Simulation summary

Compound & Space group & Case & Functional & Remark & Result \\
\hline
GaF3(01-12) at its fivefold site & - & reaction Ga* + 3 F* + 3 CF3COOH(g) → Ga vacancy + Ga(CF3COO)3(g) + 3 HF(g) at a top Ga atom (originally bonded to 5 F), 2.01 nm² cell & HSE06-D3(BJ)//r2SCAN+rVV10 & r2SCAN+rVV10 missed its lab check on which materials etch & overall reaction energy per atom removed 3.80 eV \\
iridium oxide IrO2 & P42/mnm & P_i migration & r2SCAN meta-GGA & not checked against measurements; reaching this path from the most stable site may cost more & migration barrier for diffusion along [001] (without zero-point energy) 2.45 eV; migration barrier for diffusion along [001] (with zero-point energy) 2.37 eV \\
CHCNH2(a) → CHCNH(a) + H(a) on CoSi2(110)-Co/Si & - & - & harmonic transition-state theory on optB88-vdW//rev-vdW-DF2 & the same calculation in rev-vdW-DF2 missed its lab check on barriers & log10 of the forward rate constant in s⁻¹ (200 °C) -0.5; log10 of the forward rate constant in s⁻¹ (300 °C) 1.7; log10 of the forward rate constant in s⁻¹ (400 °C) 3.3; log10 of the backward rate constant in s⁻¹ (300 °C, per site at unit coverages) 5.0; log10 of the reaction probability per collision from the gas (300 °C) 0.0 \\
Si & - & Te_Si-Pt_Si, charge +1, spin 1/2, about Cs symmetry, nucleus: Pt with 3 Si at 2.32 to 2.33 Å and 1 Te at 2.59 Å, part of the defect and with the most spin & HSE06 hybrid DFT & transition-metal guests' couplings missed their lab check; much of the isotropic part may be the PAW potential's error; the orbital term is left out, and may be large & principal ¹⁹⁵Pt hyperfine value (smallest in size) 325 MHz; principal ¹⁹⁵Pt hyperfine value (middle in size) -560 MHz; principal ¹⁹⁵Pt hyperfine value (largest in size) -577 MHz; core-polarization part of the isotropic ¹⁹⁵Pt hyperfine coupling -84.9 MHz \\
the aqueous cleavage of the In-As bond of In(OH)2(H2O)-AsH2 (a cluster model of InAs) by OH⁻ & - & 1 further explicit water, etchant at 1 mol/L, an alternative to the lowest path found, hydrolysis & ωB97M-V/C-PCM//B3LYP-D4 & this method missed its lab check; the metal has fewer neighbors than in many solids, so may react far more easily than its film; the metal may hold too few waters; with so few waters the barrier may be far off; ωB97M-V's barriers on metals are below measured ones & Gibbs energy barrier at 25 °C (largest rise from the reactants or any minimum reached first) 112.1 kJ/mol \\
HCOOH* → HCO* + OH* step on p-cymene-precovered Ru(0001) (0.6 cymene nm⁻²) & - & 1.59 nm² cell, cymene: p-cymene & harmonic transition-state theory on rev-vdW-DF2 & this method missed its lab check on clean surfaces' barriers; any barrier to entering the layer is left out & log10 of the reaction probability per collision from the gas (300 °C, if the layer doesn't block it) -0.3 \\
Ir & Fm-3m & randomly placed Ag atoms on Ir sites, 5.8 per 100 lattice sites, atoms at rest, averaged over directions & LDA + Kubo-Greenwood on PBEsol geometries & - & residual resistivity 18.6 μΩ cm; residual resistivity per defect concentration 3.2 μΩ cm per % of sites \\
BAs & F-43m & in uniaxial strain normal to (111), lateral lattice held & r2SCAN meta-GGA & - & true tensile stress (at 16.5% tensile strain) 27.3 GPa; true tensile stress (at 18% tensile strain) 25.4 GPa \\
ReCl4 + CH3Cl abstraction channel of the gas-phase ReCl5 + CH3 reaction & - & - & PW6B95-D3(BJ)//ωB97X-D3(BJ) & the same calculation in ωB97M-V missed its lab check on activation energies; strong spin-orbit coupling is left out & activation enthalpy at 298 K (from separated reactants, quartet path) -3.2 kJ/mol \\
B3 aluminium antimonide & - & Bi incorporated on the Al sublattice & r2SCAN+rVV10 & - & unpaired electrons (charge +2) 0.0; unpaired electrons (charge +1) 1; unpaired electrons (charge 0) 0.0; local moment on the Bi atom (charge +1, in its PAW sphere) 0.00 μB \\
reaction Ta(N(CH3)2)5(NH)* → Ta(HN(CH3)2)(N(CH3)2)4N* on N-terminated ε-TaN(10-11) & - & - & harmonic transition-state theory on optB88-vdW//rev-vdW-DF2 & the same calculation in rev-vdW-DF2 missed its lab check on barriers; only an estimate, as no saddle converged & log10 of the forward rate constant in s⁻¹ (200 °C) 2.8; log10 of the forward rate constant in s⁻¹ (300 °C) 4.9; log10 of the forward rate constant in s⁻¹ (400 °C) 6.3; log10 of the backward rate constant in s⁻¹ (300 °C) 2.8 \\
gaseous MoCl5(OSiMe3)⁻ & - & doublet, anion of: pentachloro(trimethylsiloxo)molybdenum & ωB97X-D3(BJ) & - & shortest Mo-Cl distance (center to ligand) 2.321 Å; longest Mo-Cl distance (center to ligand) 2.400 Å; Mo-O distance 1.795 Å; smallest Cl-Mo-Cl angle 86 degrees; largest Cl-Mo-Cl angle 179 degrees; smallest Cl-Mo-O angle 87 degrees \\
amorphous HfO2 with 6.7 OH per nm², then modified (added HCl: 5.0 per nm²) & - & recoil ejection of HfCl2 from the surface, kick along the outward normal to the group HfCl2 as a whole, which has 4 Hf-O and 1 Hf-Cl bonds to the surface and whose Hf lies 1.85 Å below the highest atom, 1.19 nm² cell at 0 K, one trajectory after a recoil of 7.127 eV, the departing fragment being the kicked atoms with any ligands that hung on them, less any that have broken away & r2SCAN molecular dynamics & may be off, as the trajectory didn't conserve energy well; a learned potential made the glass & magnetic moment within the departing fragment's atomic spheres (at 391.3 fs) 0.00 μB; magnetic moment within the departing fragment's atomic spheres (at 488.8 fs) 0.00 μB; magnetic moment within the departing fragment's atomic spheres (at 581.8 fs) 0.00 μB \\
V_O+H complex in a-InWO with In:W = 5:1 & - & mean over sites, Fermi level at the conduction band minimum, against ½O2 and ½H2 & DD-PBE0 & a learned potential made the glass; not checked against measurements; single trapped electrons weren't searched, and may be lower in hybrids & formation energy (charge +1) 3.63 eV \\
amorphous ternary oxide containing indium and gallium in a mole ratio of 1 to 5 & - & O atom (neighbours Ga at 1.85 Å (which has 4 O), Ga at 1.89 Å (4 O), In at 2.13 Å (5 O); 2.38 Å from the defect) at an O vacancy (charge +2; the missing O was bonded to 1 In and 2 Ga; nearest metals Ga at 1.9 Å, In at 2.2 Å, Ga at 2.3 Å, Ga at 3.2 Å and Ga at 3.3 Å) & r2SCAN ΔSCF & not checked against measurements; a learned potential made the glass; without the cell's charged background, about 0.2 eV higher per unit of positive charge & core-level O 1s binding-energy shift (relative to its element's mean in the defect-free film) 0.51 eV \\
PbF2(111) in the β phase & - & reaction Pb(OCH3)* + F* + Si(CH3)3(OCH3)(g) → Pb(OCH3)2* + SiF(CH3)3(g) at a top Pb atom (originally bonded to 7 F), 1.35 nm² cell & HSE06-D3(BJ)//r2SCAN+rVV10 & not checked against measurements; may include a rearrangement of the surface & reaction energy of the ligand's uptake 0.06 eV \\
α-cristobalite SiO2(101) surface with 4.9 single silanol groups per nm² & - & band of the O-H stretch of hydrogen-bonded OH bonded to Si (one mode per cell) at the reacting site before the step Hf-O-H* + Zr(NMe2)4 → Hf-O-Zr(NMe2)3* + HNMe2 (earlier: HfCl4 binds at O-H and loses Cl as HCl, then H2O replaces the grafted group's Cl with OH, releasing HCl (three times)), 1.6 nm² cell & DFT (PBEsol) & - & mean length of the stretching bonds 1.002 Å \\
gaseous Mo(HCOO)CpCl2 & - & - & ωB97X-D3(BJ) & - & dipole moment 6.21 D \\
Ta3N5 & Cmcm & Se on N's site, on the 8f site with 3 Ta neighbours at a mean 2.01 Å & r2SCAN with HSE06 band edges & an unsure finite-size correction; this method missed its lab check & transition level above valence band (+5/+3) 0.60 eV; transition level below conduction band (+5/+3) 1.67 eV \\
hexagonal La2O3 & - & Va_O-Ge_La, charge 0, spin 1/2, on the O site with 4 La at a mean 2.39 Å, about Cs symmetry, nucleus: La with 6 O at 2.32 to 2.84 Å, 3.91 Å from the atom with the most spin & HSE06 hybrid DFT & this charge is never the stable one; the isotropic part lacks core polarization & isotropic ¹³⁹La hyperfine coupling a 139 MHz; axial ¹³⁹La hyperfine coupling b (A∥ = a + 2b) 7.90 MHz \\
tantalum nitride Ta5N6 & P63/mcm & Ni_N & r2SCAN meta-GGA & not checked against measurements; the ideal crystal is unstable in this method & solution energy (against bulk Ni and N2) 3.12 eV \\
hydroxylated monoclinic ZrO2(-111) slab carrying 4.5 bridging OH groups per square nanometer & - & band of the Zr-O stretch of O bonded to Hf and Zr (mixed with the antisymmetric Zr-O stretch of O bonded to Hf and three Zr; one mode per cell) at the reacting site after the step O-HfCl3* + H2O → O-HfCl2(OH)* + HCl (earlier: HfCl4 binds at O-H and loses Cl as HCl), 1.3 nm² cell & rev-vdW-DF2 & not checked against measurements; the product may have lower forms; less sure, as it couples to atoms that were held & infrared intensity (per cell, field normal to the surface) 13 km/mol \\
a shorted capacitor of polar (Pca21) Hf0.5Zr0.5O2 (001) between W(110) electrodes & - & 8 cation planes thick, ordered alloy, bcc W strained to fit the film, abrupt single-domain model, polarization counted from cubic fluorite, with 1/6 O removed for each outermost cation at its top interface, at the top electrode & LDA on r2SCAN+rVV10 geometries & the same calculation in r2SCAN+rVV10 missed its lab check; includes any change in the interface's bonding & change in the electron barrier on polarization switching (pointing away from the electrode minus toward it) -0.34 eV \\
Ga in place of one Ti atom 0.2 Å below the TiN(100) surface & - & - & r2SCAN+rVV10 on rescaled rev-vdW-DF2 geometries & the same calculation in rev-vdW-DF2 missed its lab check on pure metals & substitution energy (Ga taken from gaseous GaH3 minus 3/2 H2, Ti returned to solid Ti) 2.33 eV; segregation energy (from the like site 4.2 Å deep, negative if this site is favored) -0.51 eV \\